The (100) facet of Ba-Sr-Ca compound Ba2Sr6Ca (#12) (t_film = 18.7 Å) was studied in DFT-LDA (remark: doubtful: it includes the strain energy of another functional's geometry), where its surface energy σ equals 0.6 J/m^2.
Within r2SCAN meta-GGA, the (100) facet of Au-In-Bi compound AuIn6Bi2 (#10) (t_film = 13.4 Å) is found to have an electronic density of states near the Fermi level (within about 0.2 eV) of 0.395 states/eV per atom.
Within r2SCAN+SOC, the (110) facet of Pd-Cu-Zn-Al compound PdCuZnAl (#216) (t_film = 4.2 Å) is found to have a surface energy σ of 1.3 J/m^2.
Within r2SCAN+rVV10, the (100) facet of Rh-Sn compound Rh3Sn (#139) (t_film = 7.9 Å) is found to have a work function φ of 4.8 eV.